r²SCAN predicts that CInNi3 (Cmcm) has a density of 8.34 g/cm³, an energy above competing phases of 131 meV/atom, a cohesive energy of 4.76 eV/atom and a states at Fermi level of 0.40 per eV per atom.
r2SCAN+rVV10 gives Bi8Li6O24 (P-1) a density of 7.10 g/cm³, an energy above competing phases of 132 meV/atom and a cohesive energy of 3.75 eV/atom.
r2SCAN+rVV10 predicts that Ba6O (R-3) has a density of 4.03 g/cm³, a cohesive energy of 3.08 eV/atom and a states at Fermi level of 0.715 per eV per atom.
r²SCAN predicts that Fe3Mn3Ni2Zr4 (R-3m) has a density of 7.34 g/cm³, an energy above competing phases of 57 meV/atom, a cohesive energy of 4.84 eV/atom and a states at Fermi level of 0.84 per eV per atom.
r2SCAN+rVV10 predicts that PbTiO4 (Cmmm) has a density of 7.32 g/cm³, an energy above competing phases of 52 meV/atom and a cohesive energy of 5.39 eV/atom.
r2SCAN+rVV10 gives Ba2C3 (C2/m) a density of 5.05 g/cm³ and a cohesive energy of 5.64 eV/atom.
r2SCAN+rVV10 gives C5Ca3Mn2N10 (C2/m) a density of 2.76 g/cm³, an energy above competing phases of 19 meV/atom and a cohesive energy of 5.76 eV/atom.
r²SCAN predicts that Sc2Zr3WN6 (C2/m) has a density of 7.67 g/cm³, an energy above competing phases of 83 meV/atom, a cohesive energy of 6.88 eV/atom and a states at Fermi level of 0.26 per eV per atom.
r²SCAN gives LiAgCuMg4In2AlS10 (C2) a density of 3.21 g/cm³, an energy above competing phases of 21 meV/atom and a cohesive energy of 3.84 eV/atom.
r2SCAN+rVV10 gives Lu2Se4Zn (P63mc) a density of 6.82 g/cm³, an energy above competing phases of 29 meV/atom and a cohesive energy of 4.80 eV/atom.
r²SCAN predicts that MnO3Sr (Pnma) has a density of 5.06 g/cm³, an energy above competing phases of 30 meV/atom and a cohesive energy of 5.31 eV/atom.
r²SCAN predicts that Ga3MnRh2 (P-3m1) has a density of 9.35 g/cm³, an energy above competing phases of 67 meV/atom, a cohesive energy of 4.28 eV/atom and a states at Fermi level of 0.33 per eV per atom.
r²SCAN predicts that Co3Nb20Pt6Si (Pm) has a density of 10.87 g/cm³, an energy above competing phases of 45 meV/atom, a cohesive energy of 6.45 eV/atom and a states at Fermi level of 0.73 per eV per atom.
r²SCAN predicts that AsSiTi (Pnma) has a density of 5.28 g/cm³, an energy above competing phases of 85 meV/atom, a cohesive energy of 4.70 eV/atom and a states at Fermi level of 0.50 per eV per atom.
GGA-PBEsol predicts that TaNbRe2 (Fm-3m) has a density of 16.84 g/cm³, an energy above competing phases of 0 meV/atom and a states at Fermi level of 0.28 per eV per atom.
r²SCAN predicts that Al3Ir8Li3Sn5Ta8 (Cm) has a density of 12.99 g/cm³, an energy above competing phases of 20 meV/atom and a cohesive energy of 6.30 eV/atom.
r2SCAN+rVV10 gives Al2Ga2MgSe6Te2Zn (Cmm2) a density of 4.65 g/cm³, an energy above competing phases of 36 meV/atom and a cohesive energy of 3.58 eV/atom.
r2SCAN+rVV10 predicts that Cu2HgSe2SnTe2 (C2) has a density of 6.63 g/cm³, an energy above competing phases of 23 meV/atom, a cohesive energy of 3.09 eV/atom and a states at Fermi level of 0.01 per eV per atom.
r²SCAN predicts that NZr4 (Cmce) has a density of 6.44 g/cm³, an energy above competing phases of -2 meV/atom, a cohesive energy of 6.34 eV/atom and a states at Fermi level of 0.55 per eV per atom.
r²SCAN predicts that NbO5Sb (Cc) has a density of 5.92 g/cm³, an energy above competing phases of 7 meV/atom and a cohesive energy of 5.45 eV/atom.
r²SCAN gives H2KO4V (P21) a density of 2.39 g/cm³, an energy above competing phases of 39 meV/atom and a cohesive energy of 4.64 eV/atom.
r2SCAN+U+rVV10 predicts that NiCr2O7 (P21) has a density of 3.16 g/cm³.
r2SCAN+rVV10 predicts that AgRb2Te4V (Fddd) has a density of 4.89 g/cm³, an energy above competing phases of 37 meV/atom and a cohesive energy of 3.18 eV/atom.
r²SCAN predicts that In9Ni13 (P-3m1) has a density of 9.34 g/cm³, an energy above competing phases of 63 meV/atom, a cohesive energy of 3.85 eV/atom and a states at Fermi level of 0.41 per eV per atom.
r²SCAN gives ScHfPt5 (P4/mmm) a density of 16.16 g/cm³, a cohesive energy of 6.50 eV/atom and a states at Fermi level of 0.487 per eV per atom.
r²SCAN predicts that AuRhZn (Pmma) has a density of 13.59 g/cm³, an energy above competing phases of 74 meV/atom, a cohesive energy of 3.64 eV/atom and a states at Fermi level of 0.44 per eV per atom.
r2SCAN+rVV10 predicts that SeTeTh (P-62m) has a density of 8.71 g/cm³, an energy above competing phases of 30 meV/atom and a cohesive energy of 5.64 eV/atom.
r2SCAN+rVV10 gives PbYIO6 (P-31c) a density of 6.30 g/cm³, an energy above competing phases of 56 meV/atom and a cohesive energy of 4.50 eV/atom.
r²SCAN gives Hf3Mg4N8Sc (P-4m2) a density of 7.40 g/cm³, an energy above competing phases of 60 meV/atom, a cohesive energy of 5.86 eV/atom and a states at Fermi level of 0.29 per eV per atom.
rev-vdW-DF2 predicts that galena (PbS) (Fm-3m) has a density of 7.48 g/cm³ and an energy above competing phases of -317 meV/atom. As measured, it has a density of 7500 kg/m³, or 7.5 g/cm³ (cubic, 299 K).
r²SCAN gives BaP6Zr5 (P-3m1) a density of 5.23 g/cm³, a cohesive energy of 5.68 eV/atom and a states at Fermi level of 0.352 per eV per atom.
r²SCAN gives AsBCsNbO6 (Pna21) a density of 4.33 g/cm³, an energy above competing phases of 2 meV/atom and a cohesive energy of 5.69 eV/atom.